| compound | symmetry | theory | result |
|---|---|---|---|
| Na6Zn(SO4)4·2H2O | P-1 | r²SCAN + spin-orbit coupling | valence-band spin splitting 0.00 meV; valence-band spin-splitting strength αv 0.00 eV Å; spin splitting ΔCB 0.00 meV; SOC-induced spin-splitting parameter α (conduction band) 0.00 eV Å |
| BiZn2O2(PO4) | Pnma, #62 | r²SCAN + spin-orbit coupling | valence-band spin splitting 0.00 meV; valence-band spin-splitting strength αv 0.00 eV Å; spin splitting ΔCB 0.00 meV; SOC-induced spin-splitting parameter α (conduction band) 0.00 eV Å |
| ordered K1.5Na0.5AgH3 | P-3m1, #164 | r²SCAN + spin-orbit coupling | valence-band spin splitting 0.00 meV; valence-band spin-splitting strength αv 0.00 eV Å; spin splitting ΔCB 0.00 meV; SOC-induced spin-splitting parameter α (conduction band) 0.00 eV Å |
| C14H8AuFeN7 | C2/m, #12 | r²SCAN + spin-orbit coupling | valence-band spin splitting 0.00 meV; valence-band spin-splitting strength αv 0.00 eV Å; spin splitting ΔCB 0.00 meV; SOC-induced spin-splitting parameter α (conduction band) 0.00 eV Å |
| C2H5N4Cl | P21, #4 | r²SCAN + spin-orbit coupling | valence-band spin splitting 10 meV; valence-band spin-splitting strength αv 0.11 eV Å; spin splitting ΔCB 0.00 meV |
| Ba2Te3O10 | C2/m, #12 | r²SCAN + spin-orbit coupling | valence-band spin splitting 0.00 meV; valence-band spin-splitting strength αv 0.00 eV Å; spin splitting ΔCB 0.00 meV; SOC-induced spin-splitting parameter α (conduction band) 0.00 eV Å |
| Tl2PbHgCl6 | R3, #146 | r²SCAN + spin-orbit coupling | valence-band spin splitting 1 meV; valence-band spin-splitting strength αv 0.06 eV Å; spin splitting ΔCB 0.00 meV; SOC-induced spin-splitting parameter α (conduction band) 0.17 eV Å |
| Rb2GeOSe2 | C2/m, #12 | r²SCAN + spin-orbit coupling | valence-band spin splitting 0.00 meV; valence-band spin-splitting strength αv 0.00 eV Å; spin splitting ΔCB 0.00 meV; SOC-induced spin-splitting parameter α (conduction band) 0.00 eV Å |
| Y2TeSeS | C2/m, #12 | r²SCAN + spin-orbit coupling | valence-band spin splitting 0.00 meV; valence-band spin-splitting strength αv 0.00 eV Å; spin splitting ΔCB 0.00 meV; SOC-induced spin-splitting parameter α (conduction band) 0.00 eV Å |
| BaAg2GeSeS3 | Cm, #8 | r²SCAN + spin-orbit coupling | valence-band spin splitting 0.00 meV; valence-band spin-splitting strength αv 0.09 eV Å; spin splitting ΔCB 0.00 meV; SOC-induced spin-splitting parameter α (conduction band) 0.07 eV Å |
| CaZnF4 | Cmc21, #36 | r²SCAN + spin-orbit coupling | valence-band spin splitting 3 meV; spin splitting ΔCB 0.00 meV |
| Ba2Pb(OH)6 | R-3 | r²SCAN + spin-orbit coupling | valence-band spin splitting 0.00 meV; valence-band spin-splitting strength αv 0.00 eV Å; spin splitting ΔCB 0.00 meV; SOC-induced spin-splitting parameter α (conduction band) 0.00 eV Å |
| BaCu4SeS2 | P4/mmm, #123 | r²SCAN + spin-orbit coupling | valence-band spin splitting 0.00 meV; valence-band spin-splitting strength αv 0.00 eV Å; spin splitting ΔCB 0.00 meV; SOC-induced spin-splitting parameter α (conduction band) 0.00 eV Å |
| ordered ZnSn0.5Ge0.5N2 | Pmn21, #31 | r²SCAN + spin-orbit coupling | valence-band spin splitting 1 meV; spin splitting ΔCB 0.00 meV |
| C11H10N4O3S2 | P-1, #2 | r²SCAN + spin-orbit coupling | valence-band spin splitting 0.00 meV; valence-band spin-splitting strength αv 0.00 eV Å; spin splitting ΔCB 0.00 meV; SOC-induced spin-splitting parameter α (conduction band) 0.00 eV Å |
| C6H6N4O2 | P-1, #2 | r²SCAN + spin-orbit coupling | valence-band spin splitting 0.00 meV; valence-band spin-splitting strength αv 0.00 eV Å; spin splitting ΔCB 0.00 meV; SOC-induced spin-splitting parameter α (conduction band) 0.00 eV Å |
| Sb2O2(SO4) | P21212, #18 | r²SCAN + spin-orbit coupling | valence-band spin splitting 19 meV; spin splitting ΔCB 130 meV |
| Ca2YPaSb4 | P2/m | r²SCAN + spin-orbit coupling | valence-band spin splitting 0.00 meV; valence-band spin-splitting strength αv 0.00 eV Å; spin splitting ΔCB 0.00 meV; SOC-induced spin-splitting parameter α (conduction band) 0.00 eV Å |
| Ba(SH)2 | Pnma | r²SCAN + spin-orbit coupling | valence-band spin splitting 0.00 meV; valence-band spin-splitting strength αv 0.00 eV Å; spin splitting ΔCB 0.00 meV; SOC-induced spin-splitting parameter α (conduction band) 0.00 eV Å |
| La3BiS6 | Cmc21 | r²SCAN + spin-orbit coupling | valence-band spin splitting 0.00 meV; valence-band spin-splitting strength αv 0.05 eV Å; spin splitting ΔCB 44 meV; SOC-induced spin-splitting parameter α (conduction band) 0.29 eV Å |
| CsAgPtF6 | P312, #149 | r²SCAN + spin-orbit coupling | valence-band spin splitting 40 meV; spin splitting ΔCB 50 meV |
| RbZnP3O9 | R32, #155 | r²SCAN + spin-orbit coupling | valence-band spin splitting 0.00 meV; spin splitting ΔCB 0.00 meV |
| Rb2K3NpO6 | C2/m, #12 | r²SCAN + spin-orbit coupling | valence-band spin splitting 0.00 meV; valence-band spin-splitting strength αv 0.00 eV Å; spin splitting ΔCB 0.00 meV; SOC-induced spin-splitting parameter α (conduction band) 0.00 eV Å |
| C12H12Cl2N2Pt | C2/c, #15 | r²SCAN + spin-orbit coupling | valence-band spin splitting 0.00 meV; valence-band spin-splitting strength αv 0.00 eV Å; spin splitting ΔCB 0.00 meV; SOC-induced spin-splitting parameter α (conduction band) 0.00 eV Å |
| Ca5Si2N6 | C2/m, #12 | r²SCAN + spin-orbit coupling | valence-band spin splitting 0.00 meV; valence-band spin-splitting strength αv 0.00 eV Å; spin splitting ΔCB 0.00 meV; SOC-induced spin-splitting parameter α (conduction band) 0.00 eV Å |
| PdAl2Cl8 | P21/c, #14 | r²SCAN + spin-orbit coupling | valence-band spin splitting 0.00 meV; valence-band spin-splitting strength αv 0.00 eV Å; spin splitting ΔCB 0.00 meV; SOC-induced spin-splitting parameter α (conduction band) 0.00 eV Å |
| VOF3 | P41, #76 | r²SCAN + spin-orbit coupling | valence-band spin splitting 0.00 meV; spin splitting ΔCB 7 meV; SOC-induced spin-splitting parameter α (conduction band) 0.06 eV Å |
| CsNO3 | Pmmn, #59 | r²SCAN + spin-orbit coupling | valence-band spin splitting 0.00 meV; valence-band spin-splitting strength αv 0.00 eV Å; spin splitting ΔCB 0.00 meV; SOC-induced spin-splitting parameter α (conduction band) 0.00 eV Å |
| (NH4)2Cd3(SO4)3(OH)2·2H2O | Cmc21, #36 | r²SCAN + spin-orbit coupling | valence-band spin splitting 0.00 meV; spin splitting ΔCB 0.00 meV |
| Rb2CdP2O7 | P21/c, #14 | r²SCAN + spin-orbit coupling | valence-band spin splitting 0.00 meV; valence-band spin-splitting strength αv 0.00 eV Å; spin splitting ΔCB 0.00 meV; SOC-induced spin-splitting parameter α (conduction band) 0.00 eV Å |
| Tl2U3O8(TeO3)2 | P-1, #2 | r²SCAN + spin-orbit coupling | valence-band spin splitting 0.00 meV; valence-band spin-splitting strength αv 0.00 eV Å; spin splitting ΔCB 0.00 meV; SOC-induced spin-splitting parameter α (conduction band) 0.00 eV Å |
| Rb2(SH)I | P21/m, #11 | r²SCAN + spin-orbit coupling | valence-band spin splitting 0.00 meV; valence-band spin-splitting strength αv 0.00 eV Å; spin splitting ΔCB 0.00 meV; SOC-induced spin-splitting parameter α (conduction band) 0.00 eV Å |